Calculated properties

Task: estimate the GGA-PBE result for BaAgBi (P6<sub>3</sub>/mmc).
Answer: heat of formation -0.7 eV atom⁻¹

Q: What does r²SCAN+rVV10 give for SrVI6 (R3)?
A: The D<sub>calc</sub> is 4.72 g/cm3, the energy above the lowest-energy combination of other phases is 105 meV atom⁻¹ and the cohesive energy of the solid is 2.92 eV atom⁻¹.

Q: What does HSE give for HfRuTe (F-43m)?
A: The computed E<sub>g</sub>^dir is 0.75 eV.

Task: estimate the r²SCAN result for ZnGaTiN3 (R3m).
Answer: heat of formation -0.9 eV atom⁻¹

Task: estimate the GGA-PBE result for MnCoAs (P-62m).
Answer: total magnetic moment per atom 1.1 μB/atom

Task: estimate the HSE result for ordered Hf<sub>2</sub>Ta<sub>0.5</sub>Nb<sub>1.5</sub>O<sub>9</sub> (P1).
Answer: computed E<sub>g</sub>^dir 4.19 eV

Q: What does an optimally tuned hybrid (PBE-based) give for ScAl(OH)<sub>6</sub> (R-3)?
A: The computed direct–fundamental bandgap difference (optimally tuned hybrid functional) is 0.20 eV, the tuned fraction of short-range exact exchange is 35.6 % and the ⟨r²⟩ − ⟨r⟩² of the Wannier function used for tuning is 1.87 Å².

Task: estimate the GGA-PBE result for PdPtAl (Pnma).
Answer: bulk modulus B 177 GPa

Task: estimate the r²SCAN+rVV10 result for BaBO<sub>2</sub>Cl (P2<sub>1</sub>).
Answer: computed band-gap energy 6.0 eV

Q: What does r²SCAN give for CaIr<sub>4</sub>Ga<sub>4</sub> (I4/mmm)?
A: The volume per atom is 16 Å3/atom.

Task: estimate the r²SCAN result for Cs<sub>2</sub>Ni<sub>3</sub>Sb<sub>4</sub> (Cmcm).
Answer: total magnetic moment per atom 0.0 μB/atom

Task: estimate the GGA-PBE result for Cs<sub>3</sub>MnS<sub>4</sub> (P-42<sub>1</sub>c).
Answer: total magnetic moment per atom 0.0 μB/atom